DFT results

Calculations on RbScGeCl6 [#149] (-2.25% biaxial strain in the (10-10) plane, other dimensions held) with DSH yield a theoretical lowest direct band-gap energy E$_{dir}$ of 6.222 eV. With HSE06, we obtain for ZnHgCd$_{2}$Se$_{3}$S [Pmm2] (+2.4% biaxial strain in the (001) plane, other dimensions held) a theoretical lowest direct band-gap energy E$_{dir}$ of 1.059 eV, a strain-induced change in total energy of 10.46 meV atom⁻¹ and a mean in-plane stress (negative in compression) of 2.494 GPa. Calculations on Y2Se3 [R-3c] (on the lattice of Sc2Se3) with LDA yield a theoretical lowest direct band-gap energy E$_{dir}$ of 1.823 eV. Calculations on La2Zr2O7 [Fd-3m] with HSE06 yield a theoretical lowest direct band-gap energy E$_{dir}$ of 5.663 eV. Calculations on Zn4O3S [I-42m] (at 12 GPa) with HSE06 yield a theoretical lowest direct band-gap energy E$_{dir}$ of 2.538 eV. Calculations on Na3LiSr2O4 [Cm] (-2% biaxial strain in the (100) plane) with RS-DDH yield a theoretical lowest direct band-gap energy E$_{dir}$ of 5.708 eV. With Hartree-Fock, we obtain for ZnRbSb [P-6m2] a theoretical lowest direct band-gap energy E$_{dir}$ of 6.061 eV. With r²SCAN, we obtain for GeS$_{2}$ [Pna2$_{1}$] a theoretical lowest direct band-gap energy E$_{dir}$ of 2.849 eV. With LDA (VWN), we obtain for ordered Ba$_{0.25}$Sr$_{0.75}$S [P4/mmm] a theoretical lowest direct band-gap energy E$_{dir}$ of 2.156 eV. Calculations on WMoSc$_{2}$Mg$_{2}$O$_{8}$ [C2/m] (+0.75% uniaxial strain along [010]) with HSE06 (remark: not the ground state) yield a theoretical lowest direct band-gap energy E$_{dir}$ of 1.923 eV, a maximum spin magnetic moment on a single atom of 1.703 μ_B, a strain-induced change in total energy of 0.453 meV atom⁻¹ and a stress along the uniaxial loading direction (positive for tension) of 1.664 GPa. With HSE12, we obtain for CuRbSe [P6$_{3}$/mmc] (on the lattice of KCuSe) a theoretical lowest direct band-gap energy E$_{dir}$ of 1.947 eV. Calculations on Rb2AuH5 [I4mm] with HISS yield a theoretical lowest direct band-gap energy E$_{dir}$ of 2.911 eV. With evGW0@r2SCAN, we obtain for NaInGeO4 [I-4] a theoretical lowest direct band-gap energy E$_{dir}$ of 5.327 eV. With DD-RSH-CAM, we obtain for Cs$_{2}$O$_{8}$IBr [I-4m2] (+1% biaxial strain in the (001) plane) a theoretical lowest direct band-gap energy E$_{dir}$ of 8.202 eV. With GGA-PBEsol, we obtain for Ga$_{2}$InB$_{2}$P$_{5}$ [R3m] (remark: doubtful: the gap is so narrow that the bands may be crossed or inverted) a theoretical lowest direct band-gap energy E$_{dir}$ of 0.196 eV. Calculations on Al$_{3}$ScMg$_{2}$O$_{8}$ [Cm] with r²SCAN yield a theoretical lowest direct band-gap energy E$_{dir}$ of 3.938 eV.